Simulation summary

Task: estimate the r2SCAN ΔSCF on r2SCAN+rVV10 geometries result for a Cl atom (bonded to Hf of the surface) of reacted Si(nPr)Cl3 (split into C3H7Cl2Si (on O) and Cl (on Hf)) on OH-terminated amorphous HfO₂ (6.7 OH nm⁻²) (coverage 0.84 per nm²) (remark: not checked against measurements; one small patch, and a learned potential made the glass; other products may be lower).
Answer: core-level Cl 2p3/2 binding-energy shift (relative to Cl bonded to Si in gaseous Si(nPr)Cl3) -3.38 eV, initial-state part of the Cl 2p3/2 shift (relative to Cl bonded to Si in gaseous Si(nPr)Cl3) -2.09 eV and final-state (screening) part of the Cl 2p3/2 shift (relative to Cl bonded to Si in gaseous Si(nPr)Cl3) -1.29 eV

Q: What does r2SCAN ΔSCF on r2SCAN+rVV10 geometries give for a Cl atom (in Cl3H2HfO2Y; bonded to Hf; accepting an H bond from O; one of 3 alike) of the adsorbed product of the step Y-O-H* + HfCl4 → Y-O-HfCl3* + HCl (earlier: YCp3 binds at O-H and loses Cp as CpH, then H2O replaces the grafted group's Cp with OH, releasing CpH (twice)) on hydroxylated α-cristobalite SiO₂(101) (single silanols, 4.9 OH/nm²) (coverage 0.61 per nm²) (remark: not checked against measurements; one OH had gained or lost an atom beforehand, which the equation doesn't show; the product may have lower forms)?
A: The E_B(Cl 2p3/2) − E_B(Cl 2p3/2, Cl bonded to Hf in HfCl₄ gas) is -0.74 eV, the initial-state contribution to the Cl 2p3/2 core-level shift relative to Cl bonded to Hf in gas-phase HfCl₄ is -0.19 eV and the final-state contribution to the Cl 2p3/2 core-level shift relative to Cl bonded to Hf in gas-phase HfCl₄ is -0.55 eV.

Q: What does r2SCAN ΔSCF on r2SCAN+rVV10 geometries give for a Cl atom (in ClP; bonded to P) of reacted PCl3 (split into ClP (on O and Ru) and 2 × Cl (on Ru)) on Ru(0001) with one hcp-bound O atom per four top-layer Ru atoms (2×2 periodicity) (coverage 0.99 per nm²) (remark: not checked against measurements; other products may be lower)?
A: The Cl 2p3/2 binding energy plus the adsorbate-free surface's work function minus the 2p3/2 binding energy of Cl bonded to P in gaseous PCl₃ is -2.61 eV, the Cl 2p3/2 XPS shift due to initial-state effects, relative to P-bound Cl in PCl₃ vapor, after adding the work function of the surface without adsorbate is -0.18 eV and the final-state contribution to the Cl 2p3/2 core-level shift relative to Cl bonded to P in gas-phase PCl₃, with the work function of the adsorbate-free surface added is -2.43 eV.

Task: estimate the r2SCAN ΔSCF on r2SCAN+rVV10 geometries result for a Cl atom (in ClMoO2; bonded to Mo; accepting an H bond from O) of the adsorbed product of the step O-H* + MoO2Cl2 → O-MoO2Cl* + HCl on hydroxylated m-ZrO₂(001) slab with 7.5 bridge-bonded OH per nm² of surface (coverage 0.93 per nm²) (remark: not checked against measurements; the product may have lower forms).
Answer: E_B(Cl 2p3/2) − E_B(Cl 2p3/2, Cl bonded to Mo in MoO₂Cl₂ gas) -3.04 eV, initial-state contribution to the Cl 2p3/2 core-level shift relative to Cl bonded to Mo in gas-phase MoO₂Cl₂ -1.70 eV and final-state contribution to the Cl 2p3/2 core-level shift relative to Cl bonded to Mo in gas-phase MoO₂Cl₂ -1.34 eV

Task: estimate the r2SCAN ΔSCF on r2SCAN+rVV10 geometries result for a Cl atom (bonded to Ir of the surface) of reacted PCl3 (split into Cl2P (on Ir and O) and Cl (on Ir)) on Ir(111), with a quarter layer of O in fcc hollows (2×2) (coverage 0.98 per nm²) (remark: not checked against measurements; other products may be lower).
Answer: Cl 2p3/2 binding energy plus the adsorbate-free surface's work function minus the 2p3/2 binding energy of Cl bonded to P in gaseous PCl₃ -3.81 eV, Cl 2p3/2 XPS shift due to initial-state effects, relative to P-bound Cl in PCl₃ vapor, after adding the work function of the surface without adsorbate -0.83 eV and final-state contribution to the Cl 2p3/2 core-level shift relative to Cl bonded to P in gas-phase PCl₃, with the work function of the adsorbate-free surface added -2.98 eV

Task: estimate the r2SCAN ΔSCF on r2SCAN+rVV10 geometries result for a Cl atom (bonded to Si; one of 4 alike) of intact adsorbed Si2Cl6 on bare α-Al2O3(0001) (coverage 0.73 per nm²) (remark: not checked against measurements; at best metastable, as a reacted form is lower).
Answer: E_B(Cl 2p3/2) − E_B(Cl 2p3/2, Cl bonded to Si in Si₂Cl₆ gas) -0.21 eV, initial-state contribution to the Cl 2p3/2 core-level shift relative to Cl bonded to Si in gas-phase Si₂Cl₆ 0.68 eV and final-state contribution to the Cl 2p3/2 core-level shift relative to Cl bonded to Si in gas-phase Si₂Cl₆ -0.89 eV

Q: What does PBEsol ΔSCF on r2SCAN+rVV10 geometries give for a Cl atom (bonded to Al, and to Si of the surface) of intact adsorbed AlMe2Cl on adsorbate-free Si(100) with buckled Si-Si dimers in a p(2×2) arrangement (coverage 0.85 per nm²) (remark: not checked against measurements; partly dissociated, with a bond stretched by over 18%; at best metastable, as a reacted form is lower)?
A: The core-level Cl 2p3/2 binding-energy shift (relative to Cl bonded to Al in gaseous AlMe2Cl) is -0.85 eV.

Q: What does RPBE ΔSCF on r2SCAN+rVV10 geometries give for a Cl atom (bonded to Mo; Cl-Mo 2.23 Å; one of 2 alike) of intact adsorbed MoCl5 on Mo(110) with half a monolayer of O adsorbed at three-fold hollows in a (2×1) pattern (coverage 0.89 per nm²) (remark: not checked against measurements; partly dissociated, with a bond stretched by over 18%; at best metastable, as a reacted form is lower)?
A: The Cl 2p3/2 binding energy plus the adsorbate-free surface's work function minus the 2p3/2 binding energy of Cl bonded to H in gaseous HCl is -4.15 eV.

Task: estimate the r2SCAN ΔSCF on r2SCAN+rVV10 geometries result for a Cl atom (bonded to Al and 2 Ru of the surface) of reacted SiHCl3 (split into Cl2Si (on Ru), H (on Ru) and Cl (on Al and Ru)) on clean (110) surface of RuAl (coverage 1.00 per nm²) (remark: not checked against measurements; other products may be lower).
Answer: Cl 2p3/2 binding energy plus the adsorbate-free surface's work function minus the 2p3/2 binding energy of Cl bonded to Si in gaseous SiHCl₃ -3.02 eV, Cl 2p3/2 XPS shift due to initial-state effects, relative to Si-bound Cl in SiHCl₃ vapor, after adding the work function of the surface without adsorbate 0.38 eV and final-state contribution to the Cl 2p3/2 core-level shift relative to Cl bonded to Si in gas-phase SiHCl₃, with the work function of the adsorbate-free surface added -3.40 eV

Task: estimate the r2SCAN ΔSCF on r2SCAN+rVV10 geometries result for a Cl atom (in Cl3Hf; bonded to Hf, and to Ga of the surface; one of 2 alike) of the adsorbed product of the step HfCl4 → HfCl3* + Cl* on bare β-Ga2O3(010) (coverage 0.73 per nm²) (remark: not checked against measurements; the surface is metastable, as it has a lower form; the product may have lower forms).
Answer: E_B(Cl 2p3/2) − E_B(Cl 2p3/2, Cl bonded to Hf in HfCl₄ gas) -0.82 eV, initial-state contribution to the Cl 2p3/2 core-level shift relative to Cl bonded to Hf in gas-phase HfCl₄ 0.45 eV and final-state contribution to the Cl 2p3/2 core-level shift relative to Cl bonded to Hf in gas-phase HfCl₄ -1.27 eV

Q: What does r2SCAN ΔSCF on r2SCAN+rVV10 geometries give for a Cl atom (bonded to Ti, and to Ti of the surface; one of 4 alike) of intact adsorbed TiCl4 on bare TiN(100) (coverage 0.86 per nm²) (remark: not checked against measurements)?
A: The Cl 2p3/2 binding energy plus the adsorbate-free surface's work function minus the 2p3/2 binding energy of Cl bonded to Ti in gaseous TiCl₄ is -4.13 eV, the Cl 2p3/2 XPS shift due to initial-state effects, relative to Ti-bound Cl in TiCl₄ vapor, after adding the work function of the surface without adsorbate is -2.06 eV and the final-state contribution to the Cl 2p3/2 core-level shift relative to Cl bonded to Ti in gas-phase TiCl₄, with the work function of the adsorbate-free surface added is -2.07 eV.

Q: What does PBEsol ΔSCF on r2SCAN+rVV10 geometries give for a Cl atom (bonded to 3 Ta of the surface) of reacted HCl (split into Cl (on Ta) and H (on Ta)) on bare Ta(110) (coverage 0.81 per nm²) (remark: not checked against measurements; other products may be lower)?
A: The Cl 2p3/2 binding energy plus the adsorbate-free surface's work function minus the 2p3/2 binding energy of Cl bonded to H in gaseous HCl is -2.69 eV.

Q: What does r2SCAN ΔSCF on r2SCAN+rVV10 geometries give for a Cl atom (bonded to Ta of the surface) of reacted SiH2Cl2 (split into ClH2Si (on Ta) and Cl (on Ta)) on distorted form of the adsorbate-free c-TaN(100) surface (coverage 0.65 per nm²) (remark: not checked against measurements; the thin slab distorts; the surface is metastable, as it has a lower form; the slab is probably too thin, so it may be 0.4 eV off; other products may be lower)?
A: The Cl 2p3/2 binding energy plus the adsorbate-free surface's work function minus the 2p3/2 binding energy of Cl bonded to Si in gaseous SiH₂Cl₂ is -4.72 eV, the Cl 2p3/2 XPS shift due to initial-state effects, relative to Si-bound Cl in SiH₂Cl₂ vapor, after adding the work function of the surface without adsorbate is -2.04 eV and the final-state contribution to the Cl 2p3/2 core-level shift relative to Cl bonded to Si in gas-phase SiH₂Cl₂, with the work function of the adsorbate-free surface added is -2.68 eV.

Task: estimate the HSE06 ΔSCF on r2SCAN+rVV10 geometries result for a Cl atom (in Cl3Si; bonded to Si, and to Zn of the surface) of reacted SiCl4 (split into Cl3Si (on O and Zn) and Cl (on Ga)) on pristine am-InGaZnO₄ surface (coverage 0.86 per nm²) (remark: not checked against measurements; one small patch, and a learned potential made the glass; other products may be lower).
Answer: E_B(Cl 2p3/2) − E_B(Cl 2p3/2, Cl bonded to Si in SiCl₄ gas) -0.30 eV

Q: What does r2SCAN ΔSCF on r2SCAN+rVV10 geometries give for a Cl atom (in ClZn; bonded to Zn) of reacted ZnCl2 (split into ClZn (on Cu) and Cl (on Cu)) on bare Cu(111) (coverage 1.14 per nm²) (remark: not checked against measurements; other products may be lower; a charge-transfer final state, so the main line may lie higher)?
A: The Cl 2p3/2 binding energy plus the adsorbate-free surface's work function minus the 2p3/2 binding energy of Cl bonded to Zn in gaseous ZnCl₂ is -3.54 eV and the final-state contribution to the Cl 2p3/2 core-level shift relative to Cl bonded to Zn in gas-phase ZnCl₂, with the work function of the adsorbate-free surface added is -2.19 eV.

Task: estimate the RPBE ΔSCF on r2SCAN+rVV10 geometries result for a Cl atom (in Cl3Ta; bonded to Ta, and to Ni of the surface; one of 2 alike) of reacted TaCl5 (split into Cl3Ta (on Ni and Si) and 2 × Cl (on Si)) on bare (010) surface of NiSi (space group Pnma, b < a and b < c) (coverage 0.89 per nm²) (remark: not checked against measurements; the thin slab distorts; the surface is metastable, as it has a lower form; other products may be lower).
Answer: ΔE_B(Cl 2p3/2) vs. the mean for inequivalent Ta-bound Cl in TaCl₅(g) after adding the work function Φ of the adsorbate-free surface -2.06 eV